Q: What does optB88-vdW//rev-vdW-DF2 give for the reaction Ru(CH3)(Cp)* → Ru(CH3)* + (Cp)* on Ru(0001) (remark: the same calculation in rev-vdW-DF2 missed its lab check; DFT didn't follow the whole path)?
A: The intrinsic activation energy of the surface step, from the adsorbed reactant is 0.36 eV.

Q: What does B2GP-PLYP-D3(BJ)//ωB97X-D3(BJ) give for the gas-phase dissociative ionization e⁻ + Hf(vinyl)(OMe)3 → Hf(vinyl)(OMe)2⁺ + OCH3 + 2 e⁻ (remark: not checked against measurements)?
A: The 0 K thermochemical threshold energy is 11.05 eV.

Q: What does PBEsol ΔSCF on r2SCAN+rVV10 geometries give for a Si atom (bonded to 2 H and 2 N, and to 2 Ni of the surface) of intact adsorbed SiH2(NMe2)2 on bare Pnma-NiSi(010) (shortest cell edge along b) (θ = 0.89 nm⁻²) (remark: its lab check passed, but had no case like this; the thin slab distorts; the surface is metastable, as it has a lower form)?
A: The Si 2p3/2 core-level binding energy relative to E_F (calibrated against one experimental peak) is 101.09 eV and the Si 2p3/2 core-level shift with respect to the substrate line is 1.32 eV.

Q: What does rev-vdW-DF2 give for SiCl2CH3* dissociation into SiClCH3* and Cl* on the Si-terminated C49-TiSi2(021) surface (a < c < b) (remark: not checked against measurements)?
A: The reaction energy at infinite separation of the adsorbed species is -0.51 eV.

Task: estimate the DFT (r2SCAN) result for a Zn atom (bonded to 4 O and 1 H; to 4 O without the defect; 1.72 Å from the defect) at interstitial H (charge -1; as H on metal; nearest metals Zn at 1.7 Å, Zn at 1.7 Å, In at 2.6 Å, Zn at 2.8 Å and Zn at 3.0 Å) in amorphous In-Zn oxide (In:Zn = 1:3) (remark: not checked against measurements; a learned potential made the glass; usually not the lowest form at this charge; includes a lasting rearrangement of the glass; without the cell's charged background, about 0.2 eV higher per unit of positive charge; with the core hole its sign may differ).
Answer: initial-state ΔBE(Zn 1s) vs. the Zn mean in the defect-free film 0.08 eV and initial-state Zn 1s core-level binding energy shift relative to the same atom in the defect-free structure 0.15 eV

Q: What does r2SCAN+rVV10 give for the band of the bend of OH bonded to two Hf (mixed with the Hf-O stretch of OH bonded to two Hf; the 4th highest in wavenumber of 5 such; one mode per cell) at the reacting site after the step O-HfCl3* + H2O → O-HfCl2(OH)* + HCl (earlier: HfCl4 binds at O-H and loses Cl as HCl) on hydroxylated monoclinic HfO2(-111), with 2.3 terminal OH and 2.3 bridging OH per nm² (1.3 nm² cell) (remark: the product may have lower forms)?
A: The contribution of the assigned motion to the band is 53 %.

Q: What does r2SCAN ΔSCF on r2SCAN+rVV10 geometries give for a C atom (bonded to 3 H and Al) of intact adsorbed AlMeCl2 on bare Si(100), with buckled dimers (p(2×2)) (coverage 0.85 per nm²) (remark: not checked against measurements; at best metastable, as a reacted form is lower)?
A: The core-level C 1s binding-energy shift (relative to C bonded to 3 H and Al in gaseous AlMeCl2) is -1.29 eV, the initial-state part of the C 1s shift (relative to C bonded to 3 H and Al in gaseous AlMeCl2) is 0.21 eV and the final-state (screening) part of the C 1s shift (relative to C bonded to 3 H and Al in gaseous AlMeCl2) is -1.50 eV.

Task: estimate the DFT (r2SCAN) result for an O vacancy capturing one H in amorphous In-Zn-O (In:Zn = 1:2) (charge +1, H coordinated by 2 Zn (1.67 Å, 1.70 Å), nearest-neighbour O of H at 2.61 Å) (remark: a learned potential made the glass; this method's wavenumbers just missed their lab check).
Answer: highest harmonic vibrational frequency of H 1560 cm⁻¹ and Bader charge of H -0.46 e

Q: What does HSE06 ΔSCF on r2SCAN+rVV10 geometries give for a C atom (in C9H24HfN3; bonded to 3 H and C; one of 3 alike) of the adsorbed product of the step Hf(NEtMe)4 → Hf(NEtMe)3* + NEtMe* on bare monoclinic ZrO2(-111) (coverage 0.75 per nm²) (remark: not checked against measurements; the product may have lower forms)?
A: The C 1s core-level shift (CLS) relative to the C atom with 3 H and one C as nearest neighbors in the free Hf(NEtMe)4 molecule is -0.15 eV.

Q: What does r2SCAN with half a core hole give for an O atom (of a hydroxyl; neighbours Zn at 1.93 Å (which has 4 O), In at 2.08 Å (6 O); H at 0.986 Å; 0.99 Å from the defect) at interstitial H (charge +1; as a hydroxyl; nearest metals Zn at 2.5 Å, In at 2.6 Å, Ga at 3.0 Å, In at 3.0 Å and In at 3.2 Å) in non-crystalline InGaZnO4 (broadening width 1 eV, energies corrected to reproduce the experimental peak in ZnO) (remark: such values missed their lab check; a learned potential made the glass; includes a lasting rearrangement of the glass)?
A: The O K-edge absorption onset at a cross section of 0.25 Mb is 533.25 eV, the O K-edge XAS centroid (528–548 eV) is 540.19 eV and the energy position E_max of the only O K-edge XAS maximum is 540.0 eV.

Task: estimate the r2SCAN with spin–orbit coupling result for L12 ScGa3 (Pm-3m) (r2SCAN structure).
Answer: average carrier speed at the Fermi level 9.41 ×10⁵ m/s

Q: What does r2SCAN on HSE06 geometries give for an yttrium-on-silicon substitution in quartz (silica) (P3221, #154) (charge state +1, total spin 1, approximate point group C1) (remark: a lower, rearranged state exists)?
A: The spin population summed over all O atoms is 2.02 electrons, the spin population summed over all Si atoms is -0.01 electrons and the spin population summed over all Y atoms is -0.01 electrons.

Q: What does PBE0-D3(BJ)//ωB97X-D3(BJ) give for the gas-phase dissociative electron attachment e⁻ + InMe(tBu) → In(tBu) + CH3⁻ (remark: not checked against measurements)?
A: The 0 K thermochemical threshold energy is 1.26 eV.

Task: estimate the transition-state theory on optB88-vdW//r2SCAN+rVV10 result for RuO4 adsorbed on a full inhibitor layer of (dimethylamino)dimethyl(octyl)silane (bound by SiMe2(nOct)(NMe2) → SiC12H28N* + ½ H2; 1.3 per nm²), less one molecule per cell, on bare Cu(111) (1.48 nm² cell, gas at 10 Pa) (remark: not checked against measurements; with estimated vibrations).
Answer: log₁₀ of the equilibrium fractional surface coverage of the undissociated molecule at 250 °C, reactions excluded 0.0

Task: estimate the DFT (r2SCAN) result for an O atom (bonded to 1 Ga and 3 Zn; 3.40 Å from the defect) at an O vacancy (charge 0; the missing O was bonded to 2 In and 2 Zn; nearest metals Zn at 1.7 Å, In at 2.2 Å, In at 2.6 Å, Zn at 3.0 Å and Ga at 3.1 Å) in amorphous In-Ga-Zn oxide (In:Ga:Zn = 1:1:2) (remark: such values missed their lab check; a learned potential made the glass).
Answer: ¹⁷O C_Q 3.65 MHz and EFG asymmetry parameter η 0.22

Task: estimate the RPBE//rev-vdW-DF2 result for N2H4 adsorbed on Mo(110) (remark: the same calculation in rev-vdW-DF2 missed its lab check on binding energies).
Answer: G_ads (harmonic), 10 Pa, 200 °C 0.38 eV, G_ads (harmonic), 10 Pa, 300 °C 0.63 eV and G_ads (harmonic), 10 Pa, 400 °C 0.89 eV

Q: What does RPBE + defect scattering theory give for Ti on Au's site in Au (Fm-3m) (remark: it's magnetic in only some functionals)?
A: The residual resistivity increase per at.% of defects, dilute limit is 12.6 μΩ cm per at.%.

Q: What does r2SCAN + T-matrix and Boltzmann transport give for a silicon-on-antimony substitution in GaSb (gallium antimonide) (-1 charge state, 1 × 10²⁰ defects per cm³, excluding phonon scattering by free carriers) (remark: this method missed its lab check on dopants that give free carriers; the defect's scattering is probably a little low)?
A: The lattice thermal conductivity κ_L at room temperature for a boundary mean free path of 20 nm is 3.86 W/(m K), the lattice thermal conductivity κ_L at room temperature for a boundary mean free path of 100 nm is 8.34 W/(m K) and the lattice thermal conductivity κ_L at room temperature for a boundary mean free path of 1000 nm is 17.1 W/(m K).

Task: estimate the HSE06-D3(BJ)//r2SCAN+rVV10 result for the reaction Al* + 3 F* + 2 C2H6(g) → Al vacancy + AlF(C2H5)2(g) + 2 HF(g) at a top Al atom (originally bonded to 2 O and 2 F) on amorphous Al2O3 surface with an F coverage of 7.2 nm⁻² (1.11 nm² surface cell) (remark: r2SCAN+rVV10 missed its lab check on which materials etch; one patch of a glass that a learned potential made; the surface is metastable, as it has a lower form).
Answer: ΔE_rxn per atom removed (overall reaction) 6.96 eV

Q: What does scalar-relativistic r2SCAN give for the isolated neutral Ni–Lu diatomic system (positive sign corresponds to δ+ on Lu, lowest electronic state obtained)?
A: The dipole at 1.3 Å internuclear separation is 3.01 D, the dipole at 1.4 Å internuclear separation is 1.08 D, the dipole at 1.5 Å internuclear separation is 1.19 D, the dipole at 1.6 Å internuclear separation is 1.34 D, the dipole at 1.8 Å internuclear separation is 1.69 D and the dipole at 2 Å internuclear separation is 2.03 D.

Q: What does ωB97M-V/SMD//B3LYP-D4 with no outer waters give for MoO3(C9H6NO)(OH)²⁻ (aq) (distorted octahedral, singlet, ligand bound by 1 phenolic O and 1 ring N; ligand, in any protonation state: 8-hydroxyquinolinate)?
A: The Wiberg bond order from Mo to the ligand's phenolic O is 0.31, the Mo–N(ring) Wiberg bond index is 0.21, the WBI_min(Mo–O_oxo) is 1.41, the max WBI(Mo–O_oxo) is 1.46 and the Wiberg index for the molybdenum–hydroxide bond is 0.44.

Q: What does DD-RSH-CAM give for Cd on W's site in 2H-WSe2 (P63/mmc) (remark: a charge may not be stable)?
A: The (+/0) defect level above the top of the valence band is 0.05 eV and the (+/0) defect level below the bottom of the conduction band is 1.46 eV.

Q: What does r2SCAN+rVV10 give for an antipolar Pbca Hf0.5Zr0.5O2 (211) slab in vacuum (5 cation layers) (indexed using lattice parameters 10.0, 5.2 and 5.1 Å, alternating planes of hafnium and zirconium, uptake of 8 H2O per 90 Å² cell on each face) (remark: not checked against measurements; some molecules are loosely bound and turn easily; sensitive to the arrangement of H)?
A: The mean cation–anion bond length in cation layer 1 (numbered from the higher-vacuum-level side) is 2.138 angstrom, the mean cation–anion bond length in cation layer 2 (numbered from the higher-vacuum-level side) is 2.142 angstrom, the mean cation–anion bond length in cation layer 3 (numbered from the higher-vacuum-level side) is 2.142 angstrom, the mean cation–anion bond length in cation layer 4 (numbered from the higher-vacuum-level side) is 2.141 angstrom and the mean cation–anion bond length in cation layer 5 (numbered from the higher-vacuum-level side) is 2.145 angstrom.

Task: estimate the DFT (r2SCAN) result for a silver-on-germanium substitution in rutile germanium dioxide (minimum-energy configuration at every charge state) (remark: the supercell may bias an open shell's anisotropy; not checked against measurements).
Answer: biaxial strain coefficient of the formation energy, (001) plane, tensile strain positive, charge state q = 0 -167 meV/% and strain coefficient of the formation energy for uniaxial stress along [100], tension positive, charge state q = 0 -44 meV/%